{"compound": "aluminum amidinate Al(iPr-amd)(CH3)2 on the NiAl (110) surface terminated by aluminum and nickel", "system": "iPr-amd: N,N'-diisopropylacetamidinate", "method": "r²SCAN+rVV10//rev-vdW-DF2", "remark": "the same calculation in rev-vdW-DF2 missed its lab check", "E_ads (negative if bound) [eV]": -0.87, "E_f (vs. Al(s), CH4(g), NH3(g), H2(g)) [eV]": 6.78}
{"compound": "HfCl4 adsorbed on β-Si3N4(0001) with 6.0 NH2 and 6.0 NH per nm²", "system": "coverage 0.67 per nm², intact", "method": "RPA@PBEsol//r²SCAN+rVV10", "remark": "not checked against measurements", "adsorption energy E_ads (negative = exothermic) [eV]": -1.17}
{"compound": "NH3 adsorbed on Ir(111) precovered with 7.8 NH per nm²", "system": "1.03 nm² cell", "method": "optB88-vdW//rev-vdW-DF2", "remark": "the same calculation in rev-vdW-DF2 missed its lab check on clean surfaces", "E_ads (negative if bound) [eV]": -0.65, "coverage-induced change in adsorption energy from the clean surface (positive if weaker) [eV]": 0.63}
{"compound": "HO2 adsorbed on the clean Cu(111) surface", "system": "molecularly adsorbed at 1.14 per nm²", "method": "rev-vdW-DF2", "remark": "the same calculation in r2SCAN+rVV10 missed its lab check; at best metastable, as a reacted form is lower in r2SCAN+rVV10", "adsorption energy E_ads (negative = exothermic) [eV]": -1.76}